{"compound": "C6H10MnN8O", "space_group": "P-1, No. 2", "method": "r²SCAN+rVV10", "Pugh ratio (K/G)": 2.06, "P-wave velocity VP [km/s]": 4.23, "shear-wave speed cs [km/s]": 2.29, "average speed of sound [km/s]": 2.56, "TD [K]": 358, "glass limit of κ_lat [W m-1 K-1]": 1.1}
{"compound": "Sr6NbO8", "space_group": "Fm-3m", "method": "r2SCAN meta-GGA", "Pugh ratio (K/G)": 1.65, "P-wave velocity VP [km/s]": 5.95, "shear-wave speed cs [km/s]": 3.44, "average speed of sound [km/s]": 3.82, "TD [K]": 441, "glass limit of κ_lat [W m-1 K-1]": 1.1}
{"compound": "Y5Ga2Al", "space_group": "I4/mcm", "method": "r2SCAN meta-GGA", "remark": "metallic, and in good metals electrons carry most of the heat", "Pugh ratio (K/G)": 1.58, "P-wave velocity VP [km/s]": 4.84, "shear-wave speed cs [km/s]": 2.83, "average speed of sound [km/s]": 3.14, "TD [K]": 314, "glass limit of κ_lat [W m-1 K-1]": 0.66}
{"compound": "Ag3Mg4Mo6O24", "space_group": "P-1, No. 2", "method": "r2SCAN meta-GGA", "remark": "metallic, and in good metals electrons carry most of the heat", "Pugh ratio (K/G)": 2.52, "P-wave velocity VP [km/s]": 4.83, "shear-wave speed cs [km/s]": 2.46, "average speed of sound [km/s]": 2.76, "TD [K]": 337, "glass limit of κ_lat [W m-1 K-1]": 0.91}
{"compound": "KPtO3", "space_group": "R-3, No. 148", "method": "r2SCAN meta-GGA", "remark": "metallic, and in good metals electrons carry most of the heat", "Pugh ratio (K/G)": 2.60, "P-wave velocity VP [km/s]": 4.38, "shear-wave speed cs [km/s]": 2.21, "average speed of sound [km/s]": 2.47, "TD [K]": 300, "glass limit of κ_lat [W m-1 K-1]": 0.81}
{"compound": "YbPdGa", "space_group": "Pnma, No. 62", "method": "r2SCAN meta-GGA", "remark": "metallic, and in good metals electrons carry most of the heat", "Pugh ratio (K/G)": 3.79, "P-wave velocity VP [km/s]": 3.46, "shear-wave speed cs [km/s]": 1.53, "average speed of sound [km/s]": 1.73, "TD [K]": 191, "glass limit of κ_lat [W m-1 K-1]": 0.50}
{"compound": "C3H9AlCl2OSi", "space_group": "P21/c, No. 14", "method": "r²SCAN+rVV10", "Pugh ratio (K/G)": 2.00, "P-wave velocity VP [km/s]": 2.95, "shear-wave speed cs [km/s]": 1.62, "average speed of sound [km/s]": 1.80, "TD [K]": 230, "glass limit of κ_lat [W m-1 K-1]": 0.63}
{"compound": "LiCaNiF6", "space_group": "P-31c, No. 163", "method": "r²SCAN+U", "Pugh ratio (K/G)": 2.16, "P-wave velocity VP [km/s]": 5.84, "shear-wave speed cs [km/s]": 3.12, "average speed of sound [km/s]": 3.49, "TD [K]": 453, "glass limit of κ_lat [W m-1 K-1]": 1.3}